First-principles data

## SrGaGe (strontium gallium germanide) (P63/mmc), (0001) surface, half a plane of Sr termination above Ge
r2SCAN meta-GGA results
outer atoms move out from slab middle (Sr): -0.23 Å

## Zn3Mn3O8 (zinc manganese oxide) (C2/m), (001) surface, half a plane of Mn termination above Zn
r2SCAN meta-GGA results
outer atoms move out from slab middle (Mn): 0.01 Å